Simulation summary

hexagonal Hf3Ta2W2B6C4 (space group P-6m2), rich: C | r²SCAN | surface formation energy of the most favourable termination of the easiest face at the C-rich extreme: 2.67 J/m^2 | Φ (lowest-energy face, lowest-energy termination, C-rich limit): 6.18 eV